Calculations on Pb₄S₂SeTe [P4mm, No. 99] with DFT-HSE06 (remark: doubtful: it includes the strain energy of another functional's geometry) yield an enthalpy of formation of -0.51 eV/atom.
With DFT-PBEsol, we obtain for MgSbS₂I [C2/m, No. 12] an enthalpy of formation of -0.84 eV/atom.
With r2SCAN+rVV10, we obtain for bridgmanite (MgSiO₃) an enthalpy of formation of -2.94 eV/atom. In the lab, it shows a formation enthalpy of -1457 kJ/mol, or -3.0206 eV/atom (Mg-perovskite, 298 K).
With DFT (LDA), we obtain for Hf₂AlN MAX phase an enthalpy of formation of -1.33 eV/atom.
With DFT-PBEsol, we obtain for NbIn3 [I4/mmm] an enthalpy of formation of 0.01 eV/atom.
Calculations on Ga₃AlN₃Sb [P3m1, No. 156] with DFT-PBEsol yield an enthalpy of formation of -0.35 eV/atom.
With DFT-PBEsol, we obtain for Ga₃P₂As [C222, No. 21] an enthalpy of formation of -0.37 eV/atom.
Calculations on Ba₂Co₃IrCu₂ [Pm, No. 6] with r2SCAN+rVV10 (remark: doubtful: it includes the strain energy of another functional's geometry) yield an enthalpy of formation of 0.09 eV/atom.
Calculations on Cu₂Ag₂In [Cm, No. 8] with DFT-r2SCAN yield an enthalpy of formation of 0.05 eV/atom.
Calculations on Na₄BaP₂ [R3̄m, No. 166] with DFT-r2SCAN yield an enthalpy of formation of -0.67 eV/atom.
Calculations on InAl₃Sb₄ [I4̄2m, No. 121] with rSCAN (remark: doubtful: it includes the strain energy of another functional's geometry) yield an enthalpy of formation of -0.28 eV/atom.
With r2SCAN+rVV10, we obtain for HfZrMoCu [F-43m] an enthalpy of formation of -0.08 eV/atom.
With DFT-PBEsol, we obtain for Sn₅GeSi₃C [Cm, No. 8] an enthalpy of formation of 0.32 eV/atom.
With DFT-PBEsol, we obtain for Hg₅S₄Se [I4/mmm, No. 139] an enthalpy of formation of -0.06 eV/atom.
Calculations on BaCdTe2 [I-4m2] with DFT-HSE06 (remark: doubtful: it includes the strain energy of another functional's geometry) yield an enthalpy of formation of -1.20 eV/atom.
Calculations on Hf₃VCN₃ [Pmmm, No. 47] with SCAN+rVV10 (remark: doubtful: it includes the strain energy of another functional's geometry) yield an enthalpy of formation of -1.67 eV/atom.